Simulation summary

HfSnZr2Te8, sheet; DFT (PBEsol) (remark: doubtful); DOS near E<sub>F</sub> (about ±0.2 eV): 0.303 states/eV per atom